Calculated properties

Calculations on In2Al3P2As3 [Imm2] with GGA-PBEsol yield an electron effective mass of 0.13 m_e. Calculations on Na$_{2}$HgSnSe$_{4}$ [I$\bar{4}$] with GGA-PBEsol yield an electron effective mass of 0.19 m_e. With HISS, we obtain for an atomically thin sheet of HgI$_{2}$ [I4$_{1}$/amd] (2L) an electron effective mass of 0.33 m_e. With DFT-LDA, we obtain for Ca$_{2}$GeS$_{4}$ [Fddd] an electron effective mass of 0.59 m_e. With r²SCAN, we obtain for CsLiCd$_{3}$O$_{4}$ [Cm] an electron effective mass of 0.27 m_e. Calculations on ZrGeSSe$_{3}$ [Cmc2$_{1}$] with rev-vdW-DF2 yield an electron effective mass of 0.47 m_e. Calculations on Cs$_{2}$PbF$_{6}$ [P$\bar{3}$m1] with GGA-PBEsol yield an electron effective mass of 0.97 m_e. With r²SCAN, we obtain for AgInSTe [Cc] an electron effective mass of 0.09 m_e. Calculations on Ag2SiSTe2 [Cmc21] with GGA-PBEsol yield an electron effective mass of 0.11 m_e. Calculations on an atomically thin sheet of W$_{2}$S$_{3}$Te [P2/m] (3L) with TASK yield an electron effective mass of 0.52 m_e. With revTPSS, we obtain for an atomically thin sheet of BSe [Fmm2] (2L) (remark: doubtful) an electron effective mass of 0.30 m_e. Calculations on PbTaNbV$_{2}$O$_{11}$ [R3m] with GGA-PBEsol yield an electron effective mass of 0.87 m_e. Calculations on MoO$_{2}$Cl$_{2}$ [Cc] with DFT-LDA (remark: doubtful) yield an electron effective mass of 1.36 m_e. With DFT-LDA, we obtain for Al$_{3}$GaSb$_{2}$As$_{2}$ [Amm2] an electron effective mass of 0.06 m_e. Calculations on In$_{4}$Al$_{4}$Se$_{7}$S [Pm] with r2SCAN+rVV10 (remark: doubtful: the result may have an error that comes from the set-up or the analysis) yield an electron effective mass of 0.31 m_e. With HSE, we obtain for InGaSSe [P2/m] an electron effective mass of 0.32 m_e. With r2SCAN+rVV10, we obtain for LuTaO$_{4}$ [C2/m] an electron effective mass of 1.04 m_e. Calculations on Bi$_{3}$InTe$_{6}$ [Cmc2$_{1}$] with SCAN+rVV10 (remark: doubtful: the gap is so narrow that the bands may be inverted) yield an electron effective mass of 0.12 m_e. Calculations on MgSn$_{4}$Te$_{5}$ [R$\bar{3}$m] with HSE (remark: doubtful: the gap is so narrow that the bands may be inverted) yield an electron effective mass of 0.13 m_e. With HSE06+D3(BJ), we obtain for an atomically thin sheet of beta-TeI (2L) an electron effective mass of 0.34 m_e. With TM, we obtain for GaAl$_{2}$In$_{3}$P$_{3}$Sb$_{3}$ [Pmm2] (remark: doubtful: the gap is so narrow that the bands may be inverted) an electron effective mass of 0.11 m_e. Calculations on Ag$_{2}$ZnSiO$_{4}$ [I$\bar{4}$] with MS0 yield an electron effective mass of 0.31 m_e. Calculations on Be$_{3}$HgTe$_{2}$S$_{2}$ [Cmm2] with GGA-PBEsol yield an electron effective mass of 0.15 m_e. With GGA-PBEsol, we obtain for Ti3Ni2Pt2Bi4 [C2] an electron effective mass of 0.42 m_e. With GGA-PBEsol, we obtain for YScVAsO$_{8}$ [I$\bar{4}$m2] an electron effective mass of 2.27 m_e. With r²SCAN, we obtain for Mg$_{2}$Zn$_{6}$SeS$_{3}$Te$_{4}$ [Fmm2] an electron effective mass of 0.16 m_e. With optB88-vdW, we obtain for a sheet of AsSe2 [C2/m] (2 layers) an electron effective mass of 0.24 m_e. Calculations on ZrTi3Pd4In2Sb2 [C2] with GGA-PBEsol (remark: doubtful) yield an electron effective mass of 1.04 m_e. With GGA-PBEsol, we obtain for CsRb$_{3}$Pd$_{2}$H$_{4}$ [Amm2] an electron effective mass of 0.32 m_e. With BLYP+D3(BJ), we obtain for RbLi2BiCl6 [R-3, no. 148] an electron effective mass of 1.08 m_e. Calculations on Sr$_{4}$SbBr$_{5}$ [C2/m] with HISS yield an electron effective mass of 0.46 m_e. Calculations on Sb$_{2}$TaVO$_{8}$ [Cm] with GGA-PBEsol yield an electron effective mass of 2.05 m_e.